According to LAK on r²SCAN geometries, an O atom (bonded to 2 In and 2 Ga; 2.80 Å from the defect) at an O vacancy (charge +2; the missing O was bonded to 2 In and 1 Ga; nearest metals Ga at 2.0 Å, In at 2.1 Å, In at 2.5 Å, In at 3.0 Å and In at 3.2 Å) in amorphous In-Ga oxide (In:Ga = 1:2) (remark: such values missed their lab check; a learned potential made the glass) has a C_Q (e²qQ/h) of ¹⁷O of -2.28 MHz.

At the HSE06 on r²SCAN geometries level, an O atom (bonded to 1 In and 2 Ga at 1.86 to 2.07 Å) in indium gallium oxide (amorphous, 1 In per 5 Ga) (pristine structure from quench run 8) (remark: such values missed their lab check; a learned potential made the glass) shows a C_Q (e²qQ/h) of ¹⁷O of 5.18 MHz.

According to r2SCAN, an O atom (bonded to 1 In and 2 Ga; 3.98 Å from the defect) at an O vacancy (charge 0; the missing O was bonded to 2 In and 2 Ga; nearest metals Ga at 1.6 Å, In at 2.0 Å, In at 2.2 Å, Ga at 2.2 Å and Zn at 3.5 Å) in amorphous InGaZnO_x (In/Ga/Zn molar ratio 2/3/1) (remark: such values missed their lab check; a learned potential made the glass) has a C_Q (e²qQ/h) of ¹⁷O of 4.70 MHz and an electric-field-gradient (EFG) asymmetry η of 0.41.

According to HSE06 on r²SCAN geometries, an O atom (bonded to 2 Ga and 1 Zn; 3.14 Å from the defect) at interstitial H (charge -1; as a hydroxyl; nearest metals Ga at 2.4 Å, Ga at 2.5 Å, Zn at 2.8 Å, Ga at 2.9 Å and Ga at 3.0 Å) in gallium zinc oxide (amorphous, 5 Ga per 1 Zn) (remark: such values missed their lab check; a learned potential made the glass; metals trap two of the electrons; includes a lasting rearrangement of the glass) has a C_Q (e²qQ/h) of ¹⁷O of 5.62 MHz.

At the LAK on r²SCAN geometries level, an O atom (bonded to 1 In, 1 Ga and 1 Zn; 3.52 Å from the defect) at an O vacancy with one H 2.3 Å away (charge -1; as H on metal; the missing O was bonded to 2 In and 1 Ga; the metals nearest to the vacant site are Ga at 1.4 Å, In at 1.8 Å, In at 2.2 Å, Ga at 3.3 Å and Zn at 3.5 Å) in a-InGaZnO4 obtained at a quenching rate of 3 K ps⁻¹ (remark: such values missed their lab check; a learned potential made the glass; metals trap two of the electrons, and in HSE06 such forms are almost never as stable as charge +1) shows a C_Q (e²qQ/h) of ¹⁷O of 3.58 MHz.

According to r2SCAN, an O atom (bonded to 4 In; 2.93 Å from the defect) at interstitial H (charge -1; as H on metal; nearest metals In at 1.8 Å, In at 2.7 Å, Zn at 2.9 Å, In at 2.9 Å and Zn at 3.5 Å) in indium zinc oxide (amorphous, 1 In per 1 Zn) (remark: such values missed their lab check; a learned potential made the glass; the structure isn't a minimum in HSE06; usually not the lowest form at this charge) has a C_Q (e²qQ/h) of ¹⁷O of 1.77 MHz and an electric-field-gradient (EFG) asymmetry η of 0.38.

According to HSE06 on r²SCAN geometries, an O atom (bonded to 1 In and 3 Zn; 2.56 Å from the defect) at an O vacancy holding two H (charge 0; as two H on metals; the missing O was bonded to 2 In and 1 Zn; nearest metals Zn at 1.8 Å, In at 1.9 Å, In at 2.4 Å, In at 3.1 Å and Zn at 3.6 Å) in amorphous In-Zn oxide (In:Zn = 1:2) (remark: such values missed their lab check; a learned potential made the glass; the sign means little, as η is near 1) has a C_Q (e²qQ/h) of ¹⁷O of -1.48 MHz.

At the LAK on r²SCAN geometries level, an O atom (bonded to 3 Ga and 1 Zn; 3.29 Å from the defect) at interstitial H (charge +1; as a hydroxyl; nearest metals Ga at 2.3 Å, Zn at 2.4 Å, Zn at 2.4 Å, Ga at 2.7 Å and Ga at 3.0 Å) in amorphous In-Ga-Zn oxide (In:Ga:Zn = 1:4:1) (remark: such values missed their lab check; a learned potential made the glass) shows a C_Q (e²qQ/h) of ¹⁷O of -2.45 MHz.

At the LAK on r²SCAN geometries level, an O atom (bonded to 3 In; 3.37 Å from the defect) at an O vacancy (charge 0; the missing O was bonded to 3 In; nearest metals In at 1.7 Å, In at 2.3 Å, In at 2.5 Å, In at 3.0 Å and In at 3.2 Å) in amorphous In-Zn oxide (In:Zn = 2:1) (remark: such values missed their lab check; a learned potential made the glass; the structure isn't a minimum in HSE06) shows a C_Q (e²qQ/h) of ¹⁷O of 5.16 MHz.

According to r2SCAN, an O atom (bonded to 1 Ga and 3 Zn; 2.60 Å from the defect) at an O vacancy (charge 0; the missing O was bonded to 1 Ga and 3 Zn; nearest metals Zn at 1.4 Å, Zn at 1.8 Å, Zn at 2.1 Å, Ga at 2.2 Å and Ga at 3.5 Å) in gallium zinc oxide (amorphous, 1 Ga per 1 Zn) (remark: such values missed their lab check; a learned potential made the glass; the sign means little, as η is near 1) has a C_Q (e²qQ/h) of ¹⁷O of 2.50 MHz and an electric-field-gradient (EFG) asymmetry η of 0.97.

At the r2SCAN level, an O atom (bonded to 2 In and 1 Ga; 2.98 Å from the defect) at interstitial H (charge -1; as H on metal; nearest metals In at 1.9 Å, In at 1.9 Å, Ga at 2.3 Å, In at 3.2 Å and Ga at 3.3 Å) in amorphous In-Ga oxide (In:Ga = 2:1) (remark: such values missed their lab check; a learned potential made the glass; usually not the lowest form at this charge) shows a C_Q (e²qQ/h) of ¹⁷O of 4.87 MHz and an electric-field-gradient (EFG) asymmetry η of 0.50.

According to HSE06 on r²SCAN geometries, an O atom (bonded to 2 In and 2 Ga; 2.57 Å from the defect) at an O vacancy holding one H (charge +1; as H on metal; the missing O was bonded to 3 In; nearest metals In at 2.1 Å, In at 2.3 Å, In at 2.5 Å, In at 3.1 Å and In at 3.2 Å) in amorphous InGaZnO_x (In/Ga/Zn molar ratio 4/1/1) (remark: such values missed their lab check; a learned potential made the glass) has a C_Q (e²qQ/h) of ¹⁷O of -3.45 MHz.

According to HSE06 on r²SCAN geometries, an O atom (bonded to 1 In, 1 Ga and 1 Zn; 3.19 Å from the defect) at an O vacancy holding one H (charge -1; as H on metal; the missing O was bonded to 2 In and 2 Ga; nearest metals Ga at 1.6 Å, Ga at 1.7 Å, In at 2.5 Å, In at 2.9 Å and In at 3.5 Å) in amorphous InGaZnO_x (In/Ga/Zn molar ratio 3/2/1) (remark: such values missed their lab check; a learned potential made the glass; metals trap two of the electrons, and in HSE06 such forms are almost never as stable as charge +1; includes a lasting rearrangement of the glass) has a C_Q (e²qQ/h) of ¹⁷O of 4.95 MHz.